Calculated properties

Compound  Symmetry  System  Theory  n-type Seebeck coefficient S (n = 10²⁰ cm⁻³, T = 300 K, scattering rate ∝ DOS) [uV/K]  Thermopower at p = 10²⁰ cm⁻³ and T = 300 K with a scattering rate proportional to the density of states [uV/K]
BiCaLi  P-62m  temperature: 300, doping: 20  scattering in proportion to the density of states in r²SCAN with spin-orbit coupling  -22  37
BiInCsSb  Pc  temperature: 300, doping: 20  scattering in proportion to the density of states in r²SCAN  -80  63
BiCaCs  P4/nmm  temperature: 300, doping: 20  scattering in proportion to the density of states in r²SCAN with spin-orbit coupling  9  118
Cs2CuSb  Cmcm  temperature: 300, doping: 20  scattering in proportion to the density of states in r²SCAN with spin-orbit coupling  -126  158
Sn4AuRb4Cs  I-4  temperature: 300, doping: 20  scattering in proportion to the density of states in r²SCAN  -179  266
Ti3HfBa4O12  R3m  temperature: 300, doping: 20  scattering in proportion to the density of states in r²SCAN with spin-orbit coupling  -162  290